DFT results

Task: estimate the r²SCAN+SOC result for hexagonal BaTl₂ intermetallic (P6₃/mmc) (r2SCAN-relaxed structure).
Answer: product ρλ of resistivity and mean free path (constant mean free path, along a) 134 ×10⁻¹⁶ Ω m², product ρλ of resistivity and mean free path (constant mean free path, along c) 188 ×10⁻¹⁶ Ω m² and product ρλ of resistivity and mean free path (constant mean free path, from the conductivity's mean over directions) 148 ×10⁻¹⁶ Ω m²

Q: What does r2SCAN give for monoclinic YCI (C2/m) (r2SCAN-relaxed structure, b < a < c) (remark: without dispersion, so weakly bound layers or chains may lie too far apart)?
A: The product ρλ of resistivity and mean free path (constant mean free path, from the conductivity's mean over directions) is 36.4 ×10⁻¹⁶ Ω m².

Task: estimate the LAK result for H-phase Ti₂AlN (remark: not checked against measurements).
Answer: product ρλ of resistivity and mean free path (constant mean free path, along a) 13.2 ×10⁻¹⁶ Ω m², product ρλ of resistivity and mean free path (constant mean free path, along c) 14.5 ×10⁻¹⁶ Ω m² and product ρλ of resistivity and mean free path (constant mean free path, averaged over directions) 13.6 ×10⁻¹⁶ Ω m²

Q: What does r2SCAN give for hexagonal yttrium nickel boride Y₃Ni₇B₂ (P6₃/mmc) (r2SCAN-relaxed structure)?
A: The product ρλ of resistivity and mean free path (constant mean free path, along a) is 20.7 ×10⁻¹⁶ Ω m², the product ρλ of resistivity and mean free path (constant mean free path, along c) is 17.8 ×10⁻¹⁶ Ω m² and the product ρλ of resistivity and mean free path (constant mean free path, from the conductivity's mean over directions) is 19.6 ×10⁻¹⁶ Ω m².